Computed values

r2SCAN run on Sc2AuSe [#166] finished: states at the Fermi level = 0.48 per eV per atom
r2SCAN run on Zr2TiNi4P4 [Pm] finished: states at the Fermi level = 0.21 per eV per atom
r2SCAN run on TiCoPt2 [#123] finished: states at the Fermi level = 0.25 per eV per atom
r2SCAN run on Ti5Al3 [#65] finished: states at the Fermi level = 0.69 per eV per atom
r2SCAN run on Sc8IrPd2 [#12] finished: states at the Fermi level = 0.80 per eV per atom
r2SCAN run on Hf6MoIr5 [#65] finished: states at the Fermi level = 0.51 per eV per atom
r2SCAN run on LaPdAlN [#129] finished: states at the Fermi level = 0.33 per eV per atom
r2SCAN run on Sc2Pd4Sn3 [#164] finished: states at the Fermi level = 0.44 per eV per atom
r2SCAN run on TaNi2B2 [#36] finished: states at the Fermi level = 0.48 per eV per atom
r2SCAN run on CeIr4B4 [#86] finished: states at the Fermi level = 0.40 per eV per atom
r2SCAN+rVV10 run on Sr2CaAuN [#123] finished: states at the Fermi level = 0.49 per eV per atom
r2SCAN run on SrAuIn2 [Cmcm] finished: states at the Fermi level = 0.31 per eV per atom
r2SCAN run on Ti3IrPtIn3 [#174] finished: states at the Fermi level = 0.49 per eV per atom
r2SCAN run on Nb5WMn4 [#123] finished: states at the Fermi level = 0.54 per eV per atom
r2SCAN run on Y3ZnGe3 [#12] finished: states at the Fermi level = 0.43 per eV per atom
r2SCAN run on hexagonal MnPtGa [#194] finished: states at the Fermi level = 0.30 per eV per atom
r2SCAN run on Co3IrGa4 [#139] finished: states at the Fermi level = 0.28 per eV per atom
r2SCAN run on Ti4NiInN2 [#187] finished: states at the Fermi level = 0.62 per eV per atom
r2SCAN run on CoNiPd2 [#123] finished: states at the Fermi level = 0.95 per eV per atom
r2SCAN run on Bi2ZrF11 [#72] finished: states at the Fermi level = 0.23 per eV per atom
r2SCAN run on Hf3Pt12In [#123] finished: states at the Fermi level = 0.29 per eV per atom
r2SCAN+rVV10 run on BaAl2Sb2 [#166] finished: states at the Fermi level = 0.028 per eV per atom
r2SCAN run on HgCd4O5 [#12] finished: states at the Fermi level = 0.052 per eV per atom
r2SCAN run on Ba2Pd6AlGe [#12] finished: states at the Fermi level = 0.36 per eV per atom
r2SCAN run on Sr2IrPd3Ge4 [P-4m2] finished: states at the Fermi level = 0.45 per eV per atom
r2SCAN run on CrCo14Ni [#123] finished: states at the Fermi level = 0.69 per eV per atom
r2SCAN run on Sc4Rh3Al16 [#123] finished: states at the Fermi level = 0.27 per eV per atom
r2SCAN+rVV10 run on PtSn2Bi2Se2 [#12] finished: states at the Fermi level = 0.42 per eV per atom
r2SCAN+rVV10 run on WMo3Te2Se2S4 [#156] finished: states at the Fermi level = 0.062 per eV per atom
r2SCAN run on Mg2IrAl3 [#194] finished: states at the Fermi level = 0.41 per eV per atom
r2SCAN run on Ca3Pd3Cu [#63] finished: states at the Fermi level = 0.40 per eV per atom
r2SCAN run on Sc3Cu4Ge2Si2 [Immm] finished: states at the Fermi level = 0.21 per eV per atom